We ran PBEsol on HSE06 geometries on the vacancy–H complex (v(O)–H(i)) in theta-Al2O3 (charge 0, spin 1/2, on the O site with 3 Al at a mean 1.79 Å, about Cs symmetry, nucleus: O with 4 Al at 1.80 to 2.01 Å, 3.43 Å from the atom with the most spin, mean of 2 alike) (remark: this charge is never the stable one) and found that its isotropic ¹⁷O hyperfine coupling a is -13.0 MHz, its axial ¹⁷O hyperfine coupling b (A∥ = a + 2b) is -2.11 MHz, its quadrupole coupling eQVzz/h of ¹⁷O is -1.06 MHz and its net spin on the atom (in its Voronoi cell) is 0.014 electrons.

When the vacancy–vacancy complex (v(O)–v(O)) in ZnGaInO4 (P2/m) (Ga and Zn ordered in rows, charge +1, spin 1/2, on the O site with 3 In and 1 Zn at a mean 2.12 Å and the O site with 3 In and 1 Zn at a mean 2.12 Å, about C2h symmetry, nucleus: O with 1 Ga at 1.95 Å and 3 In at 2.18 to 2.26 Å, 2.18 Å from the atom with the most spin, mean of 4 alike) is calculated with r2SCAN on HSE06 geometries (remark: this charge is never the stable one; in a test radical the isotropic part was over 25% off the all-electron value), the isotropic ¹⁷O hyperfine coupling a is -21.1 MHz and the axial ¹⁷O hyperfine coupling b (A∥ = a + 2b) is -4.49 MHz.

When the W–O complex (W(Hf)–O(i)) in ordered Hf0.5Zr0.5O2 (Pc) (polar orthorhombic phase, Hf and Zr in alternate (001) planes, charge +1, spin 1/2, about C1 symmetry, nucleus: O with 1 W at 2.04 Å, 2 Zr at 2.15 to 2.34 Å and 1 Hf at 2.49 Å, 2.57 Å from the atom with the most spin) is calculated with r2SCAN on HSE06 geometries (remark: this charge is never the stable one; in a test radical the isotropic part was over 25% off the all-electron value), the isotropic ¹⁷O hyperfine coupling a is -3.82 MHz and the axial ¹⁷O hyperfine coupling b (A∥ = a + 2b) is -3.26 MHz.

When the B–O complex (B(C)–O(C)) in C (Fd-3m) (charge 0, spin 1/2, about Cs symmetry, nucleus: O with 2 C at 1.48 Å and 1 B at 1.58 Å, part of the defect, 2.1 Å from the atom with the most spin) is calculated with HSE06, the isotropic ¹⁷O hyperfine coupling a is -165 MHz, the axial ¹⁷O hyperfine coupling b (A∥ = a + 2b) is -13.3 MHz, the quadrupole coupling eQVzz/h of ¹⁷O is 11.6 MHz, the field-gradient asymmetry η is 0.59, the net spin on the atom (in its Voronoi cell) is 0.091 electrons and the net s spin on the atom (in its PAW sphere) is 0.017 electrons.

When the N–vacancy complex (N(O)–v(La)) in A-La2O3 (charge -3, spin 1/2, on the O site with 6 La at a mean 2.73 Å, about C1 symmetry, nucleus: O with 3 La at 2.28 to 2.31 Å, 3.44 Å from the atom with the most spin, mean of 2 alike) is calculated with r2SCAN on HSE06 geometries (remark: in a test radical the isotropic part was over 25% off the all-electron value), the isotropic ¹⁷O hyperfine coupling a is -2.80 MHz and the axial ¹⁷O hyperfine coupling b (A∥ = a + 2b) is -1.81 MHz.

We ran DD-PBE0 on HSE06 geometries on the Zn–Zr complex (Zn(In)–Zr(In)) in cubic In2O3 (charge +1, spin 1/2, on the In site with 6 O at a mean 2.19 Å and the In site with 6 O at a mean 2.19 Å, about C1 symmetry, nucleus: O with 1 Zn at 2.05 Å and 3 In at 2.19 to 2.24 Å, 2.86 Å from the atom with the most spin) and found that its isotropic ¹⁷O hyperfine coupling a is -3.87 MHz, its axial ¹⁷O hyperfine coupling b (A∥ = a + 2b) is -7.59 MHz, its quadrupole coupling eQVzz/h of ¹⁷O is -1.34 MHz and its net spin on the atom (in its Voronoi cell) is 0.042 electrons.

When a vanadium dopant on a Ti site in anatase (TiO2) (charge -1, spin 1, about C2v symmetry, nucleus: O with 2 Ti at 1.88 to 1.89 Å and 1 V at 2.07 Å, 2.07 Å from the atom with the most spin) is calculated with r2SCAN on HSE06 geometries (remark: in a test radical the isotropic part was over 25% off the all-electron value), the isotropic ¹⁷O hyperfine coupling a is 0.19 MHz and the axial ¹⁷O hyperfine coupling b (A∥ = a + 2b) is -1.24 MHz.

When Ti on Hf's site next to interstitial H in HfO2 (Pca21) (charge 0, spin 1/2, about C1 symmetry, nucleus: O with 1 Ti at 2.08 Å and 3 Hf at 2.12 to 2.22 Å, 2.08 Å from the atom with the most spin) is calculated with DD-PBE0 on HSE06 geometries (remark: the electron may be partly the host's own), the isotropic ¹⁷O hyperfine coupling a is 2.76 MHz, the axial ¹⁷O hyperfine coupling b (A∥ = a + 2b) is -2.32 MHz, the quadrupole coupling eQVzz/h of ¹⁷O is -1.07 MHz and the net spin on the atom (in its Voronoi cell) is 0.017 electrons.

We ran DD-PBE0 on HSE06 geometries on the Nb–O complex (Nb(Zr)–O(i)) in monoclinic ZrO2 (P2_1/c) (charge 0, spin 1/2, about C1 symmetry, nucleus: O with 2 O at 2.03 to 2.31 Å and 3 Zr at 2.12 to 2.36 Å, part of the defect and with the most spin) (remark: this charge is never the stable one) and found that its isotropic ¹⁷O hyperfine coupling a is -54.3 MHz, its axial ¹⁷O hyperfine coupling b (A∥ = a + 2b) is -93.4 MHz, its quadrupole coupling eQVzz/h of ¹⁷O is -8.14 MHz and its net spin on the atom (in its Voronoi cell) is 0.577 electrons.

When the Al–Mg complex (Al(Ga)–Mg(Ga)) in monoclinic Ga2O3 (charge 0, spin 1/2, on the Ga site with 6 O at a mean 2.00 Å and the Ga site with 6 O at a mean 2.00 Å, about C1 symmetry, nucleus: O with 1 Ga at 1.93 Å, 1 Al at 2.00 Å and 1 Mg at 2.17 Å, with the most spin) is calculated with r2SCAN on HSE06 geometries (remark: in a test radical the isotropic part was over 25% off the all-electron value), the isotropic ¹⁷O hyperfine coupling a is -87.2 MHz and the axial ¹⁷O hyperfine coupling b (A∥ = a + 2b) is -106 MHz.

We ran r2SCAN on HSE06 geometries on the Hf–vacancy complex (Hf(Y)–v(Y)) in cubic Y2O3 (charge -1, spin 1/2, on the Y site with 6 O at a mean 2.28 Å and the Y site with 6 O at a mean 2.28 Å, about C1 symmetry, nucleus: O with 3 Y at 2.14 to 2.21 Å, 3.18 Å from the atom with the most spin) (remark: this charge is never the stable one; in a test radical the isotropic part was over 25% off the all-electron value) and found that its isotropic ¹⁷O hyperfine coupling a is -6.23 MHz and its axial ¹⁷O hyperfine coupling b (A∥ = a + 2b) is -6.90 MHz.

When the B–Na complex (B(Si)–Na(i)) in low quartz (SiO2) (charge -1, spin 1/2, about C1 symmetry, nucleus: O with 2 Si at 1.61 to 1.71 Å, 1.71 Å from the atom with the most spin) is calculated with r2SCAN on HSE06 geometries (remark: this charge is never the stable one; in a test radical the isotropic part was over 25% off the all-electron value), the isotropic ¹⁷O hyperfine coupling a is -123 MHz and the axial ¹⁷O hyperfine coupling b (A∥ = a + 2b) is -22.7 MHz.

When the Ti–vacancy complex (Ti(Mg)–v(O)) in MgO (Fm-3m) (charge +1, spin 1/2, about C2v symmetry, nucleus: O with 6 Mg at 2.09 to 2.11 Å, 4.67 Å from the atom with the most spin, mean of 2 alike) is calculated with r2SCAN on HSE06 geometries (remark: in a test radical the isotropic part was over 25% off the all-electron value), the isotropic ¹⁷O hyperfine coupling a is 2.76 MHz and the axial ¹⁷O hyperfine coupling b (A∥ = a + 2b) is 0.23 MHz.

We ran DD-PBE0 on HSE06 geometries on the Li–vacancy complex (Li(Zn)–v(Zn)) in wurtzite ZnO (charge -1, spin 1, about C1 symmetry, nucleus: O with 2 Zn at 1.97 Å and 1 Li at 1.99 Å, with the most spin) and found that its isotropic ¹⁷O hyperfine coupling a is -25.1 MHz, its axial ¹⁷O hyperfine coupling b (A∥ = a + 2b) is -65.8 MHz, its quadrupole coupling eQVzz/h of ¹⁷O is -14.5 MHz and its net spin on the atom (in its Voronoi cell) is 0.906 electrons.

When Sn on Hf's site in HfSiO4 (I41/amd) (charge -1, spin 1/2, about D2d symmetry, nucleus: O with 1 Si at 1.62 Å and 2 Hf at 2.08 to 2.32 Å, 4.59 Å from the atom with the most spin, mean of 4 alike) is calculated with HSE06 (remark: this charge is never the stable one), the isotropic ¹⁷O hyperfine coupling a is -9.42 MHz, the axial ¹⁷O hyperfine coupling b (A∥ = a + 2b) is -1.30 MHz, the quadrupole coupling eQVzz/h of ¹⁷O is -2.86 MHz, the field-gradient asymmetry η is 0.75, the net spin on the atom (in its Voronoi cell) is 0.008 electrons and the net s spin on the atom (in its PAW sphere) is 0.001 electrons.

We ran PBEsol on HSE06 geometries on the Ga–Ga complex (Ga(Ge)–Ga(Ge)) in rutile GeO2 (P4_2/mnm) (charge 0, spin 1, about Cs symmetry, nucleus: O with 1 Ge at 1.93 Å and 2 Ga at 2.04 to 2.06 Å, with the most spin) (remark: not a gapped ground state in this method) and found that its isotropic ¹⁷O hyperfine coupling a is -9.69 MHz, its axial ¹⁷O hyperfine coupling b (A∥ = a + 2b) is -36.9 MHz, its quadrupole coupling eQVzz/h of ¹⁷O is -3.95 MHz and its net spin on the atom (in its Voronoi cell) is 0.498 electrons.

When the P–vacancy complex (P(Si)–v(O)) in zircon-type ZrSiO4 (charge 0, spin 1/2, about Cs symmetry, nucleus: O with 1 P at 1.63 Å and 2 Zr at 2.16 to 2.25 Å, 4.31 Å from the atom with the most spin, mean of 2 alike) is calculated with r2SCAN on HSE06 geometries (remark: in a test radical the isotropic part was over 25% off the all-electron value), the isotropic ¹⁷O hyperfine coupling a is -31.2 MHz and the axial ¹⁷O hyperfine coupling b (A∥ = a + 2b) is -3.47 MHz.